First-principles data

Task: estimate the transition-state theory with Eckart tunneling on PW6B95-D3(BJ)//ωB97X-D3(BJ) result for the gas-phase protolysis MoO2Cl2 + CH3CH2OH → MoO2(CH3CH2O)Cl + HCl (remark: the same calculation in ωB97M-V missed its lab check on rates).
Answer: log10 of the rate constant in cm³ molecule⁻¹ s⁻¹ (100 °C, high-pressure limit) -18.9, log10 of the rate constant in cm³ molecule⁻¹ s⁻¹ (200 °C, high-pressure limit) -18.1, log10 of the rate constant in cm³ molecule⁻¹ s⁻¹ (300 °C, high-pressure limit) -17.5 and log10 of the rate constant in cm³ molecule⁻¹ s⁻¹ (400 °C, high-pressure limit) -17.1

Q: What does transition-state theory with Eckart tunneling on PW6B95-D3(BJ)//ωB97X-D3(BJ) give for the gas-phase protolysis TaH3Cp2 + HCl → TaH2Cp2Cl + H2 (remark: the same calculation in ωB97M-V missed its lab check on rates)?
A: The log10 of the rate constant in cm³ molecule⁻¹ s⁻¹ (100 °C, high-pressure limit) is -21.2, the log10 of the rate constant in cm³ molecule⁻¹ s⁻¹ (200 °C, high-pressure limit) is -19.3, the log10 of the rate constant in cm³ molecule⁻¹ s⁻¹ (300 °C, high-pressure limit) is -18.1 and the log10 of the rate constant in cm³ molecule⁻¹ s⁻¹ (400 °C, high-pressure limit) is -17.2.

Task: estimate the transition-state theory with Eckart tunneling on ωB97M-V//ωB97X-D3(BJ) result for the gas-phase silylation Ir(acac)(cod) + SiHCl3 → Ir(SiCl3)(cod) + Hacac (Hacac: acetylacetone (enol), acac: acetylacetonate, cod: 1,5-cyclooctadiene) (remark: not checked against measurements).
Answer: log10 of the rate constant in cm³ molecule⁻¹ s⁻¹ (100 °C, high-pressure limit) -21.2, log10 of the rate constant in cm³ molecule⁻¹ s⁻¹ (200 °C, high-pressure limit) -19.2, log10 of the rate constant in cm³ molecule⁻¹ s⁻¹ (300 °C, high-pressure limit) -18.5 and log10 of the rate constant in cm³ molecule⁻¹ s⁻¹ (400 °C, high-pressure limit) -18.0

Task: estimate the transition-state theory with Eckart tunneling on PBE0-D3(BJ)//ωB97X-D3(BJ) result for the gas-phase ligand exchange Ir(hfac)(CO)2 + AlCl3 → IrCl(CO)2 + Al(hfac)Cl2 (hfac: hexafluoroacetylacetonate) (remark: not checked against measurements; overstated, as the saddle lies below the reactants).
Answer: log10 of the rate constant in cm³ molecule⁻¹ s⁻¹ (100 °C, high-pressure limit) -10.1, log10 of the rate constant in cm³ molecule⁻¹ s⁻¹ (200 °C, high-pressure limit) -11.2, log10 of the rate constant in cm³ molecule⁻¹ s⁻¹ (300 °C, high-pressure limit) -12.1 and log10 of the rate constant in cm³ molecule⁻¹ s⁻¹ (400 °C, high-pressure limit) -12.6

Task: estimate the transition-state theory with Eckart tunneling on r2SCAN-D4//ωB97X-D3(BJ) result for the gas-phase ligand exchange SiH2(CH3)[N(CH3)2] + SiH4 ⟶ SiH3N(CH3)2 + SiH3CH3 (remark: not checked against measurements).
Answer: log10 of the rate constant in cm³ molecule⁻¹ s⁻¹ (100 °C, high-pressure limit) -49.3, log10 of the rate constant in cm³ molecule⁻¹ s⁻¹ (200 °C, high-pressure limit) -41.9, log10 of the rate constant in cm³ molecule⁻¹ s⁻¹ (300 °C, high-pressure limit) -37.0 and log10 of the rate constant in cm³ molecule⁻¹ s⁻¹ (400 °C, high-pressure limit) -33.6

Q: What does transition-state theory with Eckart tunneling on PBE0-D3(BJ)//ωB97X-D3(BJ) give for the exchange reaction WH3Cl2(g) + SiH4(g) → WH4Cl(g) + SiH3Cl(g) (remark: not checked against measurements; strong spin-orbit coupling is left out)?
A: The log10 of the rate constant in cm³ molecule⁻¹ s⁻¹ (100 °C, high-pressure limit) is -22.8, the log10 of the rate constant in cm³ molecule⁻¹ s⁻¹ (200 °C, high-pressure limit) is -20.8, the log10 of the rate constant in cm³ molecule⁻¹ s⁻¹ (300 °C, high-pressure limit) is -19.4 and the log10 of the rate constant in cm³ molecule⁻¹ s⁻¹ (400 °C, high-pressure limit) is -18.4.

Q: What does transition-state theory with Eckart tunneling on PBE0-D3(BJ)//ωB97X-D3(BJ) give for the gas-phase addition of N2H4 onto W((CH3)3CN)2(N(CH3)2)2, yielding the adduct W((CH3)3CNH)((CH3)3CN)(N(CH3)2)2(NH2NH) (remark: not checked against measurements; may be far slower at low pressure)?
A: The log10 of the rate constant in cm³ molecule⁻¹ s⁻¹ (100 °C, high-pressure limit) is -26.2, the log10 of the rate constant in cm³ molecule⁻¹ s⁻¹ (200 °C, high-pressure limit) is -24.1, the log10 of the rate constant in cm³ molecule⁻¹ s⁻¹ (300 °C, high-pressure limit) is -22.7 and the log10 of the rate constant in cm³ molecule⁻¹ s⁻¹ (400 °C, high-pressure limit) is -21.5.

Task: estimate the transition-state theory with Eckart tunneling on PBE0-D3(BJ)//ωB97X-D3(BJ) result for the protolysis RuOF4 + CH3CH(CH3)OH → RuO(CH3CH(CH3)O)F3 + HF (gas phase) (remark: the same calculation in ωB97M-V missed its lab check on rates; overstated, as the saddle lies below the reactants).
Answer: log10 of the rate constant in cm³ molecule⁻¹ s⁻¹ (100 °C, high-pressure limit) -13.6, log10 of the rate constant in cm³ molecule⁻¹ s⁻¹ (200 °C, high-pressure limit) -14.0, log10 of the rate constant in cm³ molecule⁻¹ s⁻¹ (300 °C, high-pressure limit) -14.2 and log10 of the rate constant in cm³ molecule⁻¹ s⁻¹ (400 °C, high-pressure limit) -14.3

Q: What does transition-state theory with Eckart tunneling on ωB97M-V//ωB97X-D3(BJ) give for the gas-phase oxidative addition Ir(hfac)(CO) + CH3OH → IrH(CH3O)(hfac)(CO) (hfac: hexafluoroacetylacetonate) (remark: this method missed its lab check on rates; overstated, as the saddle lies below the reactants; may be far slower at low pressure)?
A: The log10 of the rate constant in cm³ molecule⁻¹ s⁻¹ (100 °C, high-pressure limit) is -9.4, the log10 of the rate constant in cm³ molecule⁻¹ s⁻¹ (200 °C, high-pressure limit) is -10.0, the log10 of the rate constant in cm³ molecule⁻¹ s⁻¹ (300 °C, high-pressure limit) is -10.7 and the log10 of the rate constant in cm³ molecule⁻¹ s⁻¹ (400 °C, high-pressure limit) is -11.2.

Task: estimate the transition-state theory with Eckart tunneling on ωB97M-V//ωB97X-D3(BJ) result for the gas-phase protolysis SiH3N(CH3)2 + HN(CH3)2 → SiH2(N(CH3)2)2 + H2 (remark: this method missed its lab check on rates).
Answer: log10 of the rate constant in cm³ molecule⁻¹ s⁻¹ (100 °C, high-pressure limit) -31.6, log10 of the rate constant in cm³ molecule⁻¹ s⁻¹ (200 °C, high-pressure limit) -28.3, log10 of the rate constant in cm³ molecule⁻¹ s⁻¹ (300 °C, high-pressure limit) -26.1 and log10 of the rate constant in cm³ molecule⁻¹ s⁻¹ (400 °C, high-pressure limit) -24.4

Q: What does transition-state theory with Eckart tunneling on PBE0-D3(BJ)//ωB97X-D3(BJ) give for the insertion channel of the gas-phase SiF2 + SiCl(CH3)3 reaction leading to CH3Si(CH3)2SiClF2 (remark: the same calculation in ωB97M-V missed its lab check on rates; may be far slower at low pressure)?
A: The log10 of the rate constant in cm³ molecule⁻¹ s⁻¹ (100 °C, high-pressure limit) is -22.0, the log10 of the rate constant in cm³ molecule⁻¹ s⁻¹ (200 °C, high-pressure limit) is -20.5, the log10 of the rate constant in cm³ molecule⁻¹ s⁻¹ (300 °C, high-pressure limit) is -19.5 and the log10 of the rate constant in cm³ molecule⁻¹ s⁻¹ (400 °C, high-pressure limit) is -18.7.

Task: estimate the transition-state theory with Eckart tunneling on ωB97M-V//ωB97X-D3(BJ) result for the gas-phase protolysis Ti(N(CH3)2)4 + CH3CH(CH3)OH → Ti(CH3CH(CH3)O)(N(CH3)2)3 + HN(CH3)2 (remark: this method missed its lab check on rates; overstated, as the saddle lies below the reactants).
Answer: log10 of the rate constant in cm³ molecule⁻¹ s⁻¹ (100 °C, high-pressure limit) -15.6, log10 of the rate constant in cm³ molecule⁻¹ s⁻¹ (200 °C, high-pressure limit) -15.8, log10 of the rate constant in cm³ molecule⁻¹ s⁻¹ (300 °C, high-pressure limit) -15.8 and log10 of the rate constant in cm³ molecule⁻¹ s⁻¹ (400 °C, high-pressure limit) -15.9

Task: estimate the transition-state theory with Eckart tunneling on ωB97M-V//ωB97X-D3(BJ) result for the gas-phase formation of PH2SiHCl2 and H2 from SiH2Cl2 and PH3 by protonolysis (remark: this method missed its lab check on rates).
Answer: log10 of the rate constant in cm³ molecule⁻¹ s⁻¹ (100 °C, high-pressure limit) -45.5, log10 of the rate constant in cm³ molecule⁻¹ s⁻¹ (200 °C, high-pressure limit) -39.0, log10 of the rate constant in cm³ molecule⁻¹ s⁻¹ (300 °C, high-pressure limit) -34.6 and log10 of the rate constant in cm³ molecule⁻¹ s⁻¹ (400 °C, high-pressure limit) -31.4

Q: What does transition-state theory with Eckart tunneling on r2SCAN-D4//ωB97X-D3(BJ) give for the gas-phase formation of TaCl3F2 and HF from TaCl2F3 and HCl by protonolysis (remark: the same calculation in ωB97M-V missed its lab check on rates)?
A: The log10 of the rate constant in cm³ molecule⁻¹ s⁻¹ (100 °C, high-pressure limit) is -15.5, the log10 of the rate constant in cm³ molecule⁻¹ s⁻¹ (200 °C, high-pressure limit) is -15.0, the log10 of the rate constant in cm³ molecule⁻¹ s⁻¹ (300 °C, high-pressure limit) is -14.7 and the log10 of the rate constant in cm³ molecule⁻¹ s⁻¹ (400 °C, high-pressure limit) is -14.5.

Q: What does transition-state theory with Eckart tunneling on ωB97M-V//ωB97X-D3(BJ) give for the gas-phase oxidative addition RhCl(CO) + HF → RhHClF(CO) (remark: this method missed its lab check on rates; needs a change of spin, so may be far slower; another path, which needs no crossing of spins, may set the rate; may be far slower at low pressure)?
A: The log10 of the rate constant in cm³ molecule⁻¹ s⁻¹ (100 °C, singlet path, high-pressure limit) is -21.1, the log10 of the rate constant in cm³ molecule⁻¹ s⁻¹ (200 °C, singlet path, high-pressure limit) is -19.2, the log10 of the rate constant in cm³ molecule⁻¹ s⁻¹ (300 °C, singlet path, high-pressure limit) is -18.0 and the log10 of the rate constant in cm³ molecule⁻¹ s⁻¹ (400 °C, singlet path, high-pressure limit) is -17.1.

Task: estimate the transition-state theory with Eckart tunneling on PW6B95-D3(BJ)//ωB97X-D3(BJ) result for the gas-phase formation of W(OH)3Cl3 and HCl from W(OH)2Cl4 and H2O by protonolysis (remark: the same calculation in ωB97M-V missed its lab check on rates).
Answer: log10 of the rate constant in cm³ molecule⁻¹ s⁻¹ (100 °C, high-pressure limit) -24.0, log10 of the rate constant in cm³ molecule⁻¹ s⁻¹ (200 °C, high-pressure limit) -21.8, log10 of the rate constant in cm³ molecule⁻¹ s⁻¹ (300 °C, high-pressure limit) -20.4 and log10 of the rate constant in cm³ molecule⁻¹ s⁻¹ (400 °C, high-pressure limit) -19.4